With PBEsol + Boltzmann transport, we obtain for Cu3Au-type TaIr3 (remark: the same calculation in r2SCAN missed its lab check) an intrinsic (phonon-limited) resistivity ρ at 295 K of 7.86 μΩ-cm, an intrinsic (phonon-limited) resistivity ρ at 373 K of 10.2 μΩ-cm and an intrinsic (phonon-limited) resistivity ρ at 673 K of 19.0 μΩ-cm.
With r2SCAN + Boltzmann transport with electron-phonon scattering, we obtain for Cd1 Ti2 (space group I4/mmm) (remark: this method missed its lab check) an a-axis phonon-limited resistivity at 295 K of 33.1 μΩ-cm, a ρ_c(295 K), phonon-limited of 37.3 μΩ-cm, a phonon-limited ρ (295 K, from direction-averaged σ) of 34.4 μΩ-cm and a carrier mean free path of the electrons at 295 K, as the ρλ product over the electron-phonon resistivity of 6.01 nm.
With PBEsol + Boltzmann transport with electron-phonon scattering, we obtain for theta-tantalum(III) nitride (remark: the same calculation in r2SCAN missed its lab check; its Fermi surface is small, so slight doping could change this greatly) an a-axis phonon-limited resistivity at 295 K of 23.3 μΩ-cm, a ρ_c(295 K), phonon-limited of 33.3 μΩ-cm, a phonon-limited ρ (295 K, from direction-averaged σ) of 25.9 μΩ-cm and a carrier mean free path of the electrons at 295 K, as the ρλ product over the electron-phonon resistivity of 71.1 nm.
Calculations on B2 rhodium aluminide (space group Pm-3m) with r2SCAN + Boltzmann transport (remark: this method missed its lab check) yield an intrinsic (phonon-limited) resistivity ρ at 295 K of 4.09 μΩ-cm, an intrinsic (phonon-limited) resistivity ρ at 373 K of 5.40 μΩ-cm and an intrinsic (phonon-limited) resistivity ρ at 673 K of 10.2 μΩ-cm.
Calculations on barium monosilicide (space group Cmcm) (c < a < b setting) with r2SCAN + Boltzmann transport with electron-phonon scattering (remark: this method missed its lab check) yield an a-axis phonon-limited resistivity at 295 K of 124 μΩ-cm, a b-axis phonon-limited resistivity at 295 K of 167 μΩ-cm, a ρ_c(295 K), phonon-limited of 34.2 μΩ-cm, a phonon-limited ρ (295 K, from direction-averaged σ) of 69.3 μΩ-cm and a carrier mean free path of the electrons at 295 K, as the ρλ product over the electron-phonon resistivity of 9.63 nm.
Calculations on Mg2 Rh1 (space group I4/mmm) with RPBE + Boltzmann transport (remark: the same calculation in r2SCAN missed its lab check) yield an a-axis phonon-limited resistivity at 295 K of 7.44 μΩ-cm, a ρ_c(295 K), phonon-limited of 5.38 μΩ-cm and a directionally averaged electron-phonon resistivity at 295 K of 6.60 μΩ-cm.
Calculations on SrCu2Ga (space group R-3m) with r2SCAN+SOC + Boltzmann transport (remark: the same calculation in r2SCAN missed its lab check) yield an a-axis phonon-limited resistivity at 295 K of 9.91 μΩ-cm, a ρ_c(295 K), phonon-limited of 96.6 μΩ-cm and a directionally averaged electron-phonon resistivity at 295 K of 14.1 μΩ-cm.
With r2SCAN + Boltzmann transport, we obtain for Cu2Cd Laves phase (space group P63/mmc) (remark: this method missed its lab check) an a-axis phonon-limited resistivity at 295 K of 6.28 μΩ-cm, a ρ_c(295 K), phonon-limited of 8.19 μΩ-cm and a directionally averaged electron-phonon resistivity at 295 K of 6.81 μΩ-cm.
With r2SCAN + Boltzmann transport with electron-phonon scattering, we obtain for D023-ZrGa3 (space group I4/mmm) (remark: this method missed its lab check) an a-axis phonon-limited resistivity at 295 K of 10.1 μΩ-cm, a ρ_c(295 K), phonon-limited of 24.2 μΩ-cm, a phonon-limited ρ (295 K, from direction-averaged σ) of 12.5 μΩ-cm and a carrier mean free path of the electrons at 295 K, as the ρλ product over the electron-phonon resistivity of 14.4 nm.
Calculations on half-Heusler MgCuBi (space group F-43m) with RPBE + Boltzmann transport with electron-phonon scattering (remark: the same calculation in r2SCAN missed its lab check) yield an intrinsic (phonon-limited) resistivity ρ at 295 K of 17.0 μΩ-cm and a carrier mean free path of the electrons at 295 K, as the ρλ product over the electron-phonon resistivity of 16.0 nm.
With PBEsol + Boltzmann transport, we obtain for Ag2 In1 Mg1 (space group Fm-3m) (remark: the same calculation in r2SCAN missed its lab check; the lattice has imaginary phonons at 295 K in one or more functionals) an intrinsic (phonon-limited) resistivity ρ at 295 K of 6.33 μΩ-cm, an intrinsic (phonon-limited) resistivity ρ at 373 K of 8.06 μΩ-cm and an intrinsic (phonon-limited) resistivity ρ at 673 K of 14.7 μΩ-cm.
With PBEsol + Boltzmann transport with electron-phonon scattering, we obtain for In1 Li2 Mg1 (space group Fm-3m) (remark: the same calculation in r2SCAN missed its lab check) an intrinsic (phonon-limited) resistivity ρ at 295 K of 8.97 μΩ-cm and a carrier mean free path of the electrons at 295 K, as the ρλ product over the electron-phonon resistivity of 12.6 nm.